Formula; Symmetry; Case; Theory; Remark; Result
wurtzite AlN; -; Zr–vacancy defect pair (Zr_Al–V_N), charge +1, spin 1/2, about Cs symmetry, nucleus: Zr with 4 N at 2.04 to 2.79 Å, part of the defect and with the most spin; PBEsol on HSE06 geometries; -; net spin within the atom's Voronoi cell 0.418 electrons
bare Ir(111); -; "surface Ir atom (bonded to 9 Ir, and to I of the adsorbate; 0.1 Å above the adsorbate-free surface's top heavy atom) beside intact adsorbed HI, coverage 0.98 per nm²"; RPBE ΔSCF on r2SCAN+rVV10 geometries; "its lab check passed, but had no case like this; at best metastable, as a reacted form is lower"; "Ir 4f7/2 core-level binding energy (CLBE, Fermi-level reference, aligned to one measured peak) 60.57 eV; Ir 4f7/2 binding energy shift relative to the substrate peak -0.24 eV"
amorphous In-Zn-O with In:Zn = 1:1; -; "Zn atom (bonded to 4 O; 3.96 Å from the defect) at an O vacancy (charge +2; the missing O was bonded to 4 In; nearest metals In at 1.7 Å, In at 2.5 Å, In at 2.7 Å, In at 2.7 Å and Zn at 3.5 Å)"; LAK on r2SCAN geometries; "such values missed their lab check; a learned potential made the glass; the structure isn't a minimum in HSE06"; C_Q (e²qQ/h) of ⁶⁷Zn -17.6 MHz
single Fe adatom on unpassivated W-terminated WC(0001); -; unreacted with the surface; r2SCAN+rVV10; this method missed its lab check; Eb = E_slab + E_atom − E_slab+atom 4.31 eV
a shorted capacitor of polar (Pca21) Hf0.5Zr0.5O2 (001) between NbN(110) electrodes; -; 8 cation planes thick, ordered alloy, rock-salt NbN strained to fit the film, abrupt single-domain model, polarization counted from cubic fluorite; PBEsol with a finer k-mesh on r2SCAN+rVV10 geometries; "the same calculation in r2SCAN+rVV10 missed its lab check; includes any change in the interface's bonding"; ΔφBn on switching P from pointing toward the electrode to pointing away from it 1.44 eV
fluorinated (-111)-oriented slab of monoclinic ZrO2 with 18.0 × 10¹⁴ fluorine atoms per cm²; -; "reaction Zr* + 4 F* + CO(g) → Zr vacancy + ZrF4(CO)(g) at a top Zr atom (originally bonded to 6 F; already out on the surface, 6.4 Å from its lattice site), in a rebuilt form of the surface, 1.33 nm² cell"; rev-vdW-DF2//r2SCAN+rVV10; "not checked against measurements; the surface has many rebuilt forms, and lower ones may exist; the surface is metastable, as it has a lower form"; energy change of the overall reaction per etched atom 1.74 eV
As2Se3 in non-crystalline form; -; reaction Se-Se + HF → Se-F + H-Se of one molecule with one Se-Se bond, at one 2.35 Å bond picked for a low transition state, for a low product and as typical, with the attacked Se bonded to 1 Se and 1 As, and the leaving Se to 1 Se and 1 As at an angle of 101° to the bond; rev-vdW-DF2 on r2SCAN+rVV10 geometries; "barely checked against measurements; a learned potential made the glass; other bonds change too; probably about 0.2 eV too low, to judge by coupled cluster on molecules; the highest of 2 saddles; the attacked bond doesn't fully break"; "TS energy (relative to the isolated molecule and bare glass) 1.34 eV; barrier height from the molecule's lowest-energy configuration adjacent to the bond 1.58 eV"
zinc-blende SiGe; F-43m; Ga–P defect pair (Ga_Si–P_Ge), an ordered alloy, charge 0, C3v symmetry; PBEsol at r2SCAN's lattice; -; mean P–Si distance over 3 neighbors of the defect P atom in a 64-site cell with one k-point 2.335 angstrom
pristine Mo(110) slab; -; band of the Al-C stretch of CH3 bonded to Al (one mode per cell) at the reacting site after the step AlMe3 → AlMe2* + Me*, 1.1 nm² cell; r2SCAN+rVV10; the product may have lower forms; "mean bond length ⟨r⟩ of the stretching bonds 1.960 angstrom; longitudinal interatomic force constant (Cartesian IFC) of the bond 11.0 eV/Å²"
In-Ga-Zn oxide (amorphous, 5:1:6 metal atomic ratio); -; "O atom (bonded to 2 In and 2 Zn; 2.96 Å from the defect) at interstitial H (charge -1; as a hydroxyl; nearest metals Zn at 2.4 Å, Zn at 2.4 Å, Zn at 2.4 Å, Ga at 2.6 Å and In at 2.7 Å)"; HSE06 on r2SCAN geometries; "such values missed their lab check; a learned potential made the glass; it may ionize in a larger cell; metals trap two of the electrons, and in HSE06 such forms are almost never as stable as charge +1; includes a lasting rearrangement of the glass; the sign means little, as η is near 1"; ¹⁷O quadrupole coupling constant (C_Q) -2.48 MHz
SiHCl3 on Ni/Si-terminated NiSi(111) + 1.9 dmap/nm² precoverage; -; 1.54 nm² cell, dmap: 1-dimethylamino-2-propoxide; rev-vdW-DF2; the layer has a lower arrangement that the search missed; "longest intra-adsorbate Cl-Si bond length 2.06 angstrom; internal Si-H bond length of the adsorbate 1.48 angstrom"
exchange reaction GeH(CH2CH3)3(g) + Zn(C2H5)2(g) → Ge(CH2CH3)4(g) + ZnH(C2H5)(g); -; -; PBE0-D3(BJ)//ωB97X-D3(BJ); not checked against measurements; ΔrH(298 K) -16.0 kJ/mol
YAG (Y3Al5O12); -; Sc substitutional on Al (Sc_Al), on the 16a site with 6 O neighbours at a mean 1.92 Å, with the pure elements as reservoirs; r2SCAN with HSE06 band edges; not checked against measurements; "formation energy ΔEf with the Fermi level at the center of the bandgap -1.11 eV; q minimizing the formation energy E_f(q) at EF = Eg/2 above the VBM 0.00 e"
polar orthorhombic (Pca21) ZrO2 with Ce on 12.5% of the cation sites; -; clamped to the polar phase's (111) plane at +2% biaxial strain, in its own lowest orientation, one quasi-random Zr28Ce4O64 cell; DFT-LDA; not checked against measurements; ΔE relative to the polar Pca2_1 film 0.0 meV per formula unit
gas-phase protolysis Pt(CH3)(cod)I + HI → Pt(cod)I2 + CH4; -; cod: 1,5-cyclooctadiene; transition-state theory with Eckart tunneling on PW6B95-D3(BJ)//ωB97X-D3(BJ); the same calculation in ωB97M-V missed its lab check on rates; "log₁₀[k∞(100 °C)/(cm³ molec⁻¹ s⁻¹)] -21.4; log₁₀[k∞(200 °C)/(cm³ molec⁻¹ s⁻¹)] -20.0; log₁₀[k∞(300 °C)/(cm³ molec⁻¹ s⁻¹)] -19.0; log₁₀[k∞(400 °C)/(cm³ molec⁻¹ s⁻¹)] -18.3"
pristine W(110) slab; -; "band of the antisymmetric deformation of CH3 bonded to N (the lower in wavenumber of 2 such; 2 modes per cell) at the reacting site after the step SiMe3(NMe2) → SiMe3* + NMe2*, 1.1 nm² cell"; GGA-PBEsol; "not checked against measurements; the product may have lower forms"; IR intensity per cell from the dynamic dipole normal to the surface 0.2 km/mol